formula, space group, case, functional, remark, result
wurtzite AlN, P63mc, "Zn on Al's site next to a vacancy of N, net spin 0 μB at charge +2 and 1 μB at charge +1", r2SCAN, such values missed their lab check, "relaxation energy in charge state +2, from the equilibrium geometry of charge state +1 1.06 eV; Huang–Rhys factor in charge state +2, starting from the geometry of charge state +1 30; 1D effective phonon energy ħΩ, charge +2, +2/+1 CCD 30 meV; relaxation energy in charge state +1, from the equilibrium geometry of charge state +2 1.18 eV; Huang–Rhys factor in charge state +1, starting from the geometry of charge state +2 32; 1D effective phonon energy ħΩ, charge +1, +2/+1 CCD 32 meV"
amorphous In-Ga oxide (In:Ga = 1:1), -, "In atom (bonded to 6 O; 3.52 Å from the defect) at an O vacancy with one H 2.5 Å away (charge -1; as H on metal; the missing O was bonded to 3 In; the metals nearest to the vacant site are In at 1.6 Å, In at 1.9 Å, In at 2.2 Å, Ga at 3.2 Å and In at 3.5 Å)", r2SCAN, "not checked against measurements; a learned potential made the glass; metals trap two of the electrons, and in HSE06 such forms are almost never as stable as charge +1; without the cell's charged background, about 0.2 eV higher per unit of positive charge; with the core hole its sign may differ", initial-state In 1s core-level shift (CLS) from the mean In binding energy in the defect-free film -0.55 eV; initial-state In 1s core-level shift (CLS) from the same atom's binding energy in the pristine structure -0.18 eV